Calculated properties

* RbLaSe2 [R-3m]: LDA ΔE<sub>f</sub> -1.80 eV per atom